Simulation summary

## SiCl3N(CH3)2–ScSi(010) adsorption system (scandium/silicon surface termination, Miller indices in the c < a < b setting)
optB88-vdW//rev-vdW-DF2 results
remark: the same calculation in rev-vdW-DF2 missed its lab check; some starts fell apart, so it may be short-lived
adsorption energy, with more negative values meaning stronger binding: -1.13 eV
ΔEf (references: CH4(g), NH3(g), SiH4(g), HCl(g), H2(g)): -2.35 eV

## the gas-phase reaction TaMe5 + HF → TaMe4F + CH4
transition-state theory on ωB97M-V//PBE0-D3(BJ) results
remark: not checked against measurements; the reactants first form a complex; the barrier from the reactants' complex may be much higher
log10(k′/s⁻¹), with k′ the pseudo-first-order rate constant at 100 Pa co-reactant and 200 °C: 3.7
log10(k′/s⁻¹), with k′ the pseudo-first-order rate constant at 100 Pa co-reactant and 300 °C: 3.5
log10(k′/s⁻¹), with k′ the pseudo-first-order rate constant at 100 Pa co-reactant and 400 °C: 3.5

## WO2I(a) → WOI(a) + O(a) on the Si-terminated (112) face of the tetragonal polymorph of WSi2
rev-vdW-DF2 results
remark: this method missed its lab check; the saddle has no imaginary mode on a rigid slab
reaction barrier measured from the adsorbed reactant: 1.16 eV

## β-N4Si3, magnesium–vacancy defect pair (Mg_Si–V_N), 3-fold Si-coordinated N site, mean distance 1.73 Å, total magnetic moment 0 μB for q = +1 and 1 μB for q = 0
HSE06 results
remark: one charge is never the lowest (negative U)
mass-weighted structural difference ΔQ = (Σ mi ΔR_i²)^½ between charge states +1 and 0: 3.92 amu^½ Å
maximum atomic displacement between charge states +1 and 0: 0.49 angstrom